Calculated properties

HSE06 + one-dimensional multiphonon theory run on C (Fd-3m), Fe on C's site, net spin 0 μB at charge 0 and 1 μB at charge -1 (remark: the carrier changes its orbital on the way; from an extrapolated curve; other routes probably dominate; such values missed their lab check badly, and real capture can be far faster) finished: direct nonradiative multiphonon electron capture cross section at T = 300 K, initial charge state 0 = 4.9e-23 cm², direct nonradiative multiphonon electron capture cross section at T = 150 K, initial charge state 0 = 1e-23 cm², direct nonradiative multiphonon electron capture cross section at T = 450 K, initial charge state 0 = 4e-22 cm², direct multiphonon rate coefficient for electron capture at T = 300 K into the defect with initial charge q = 0 = 8.2e-16 cm³/s, thermal activation energy of σn near 300 K, electron capture at q = 0 = 0.11 eV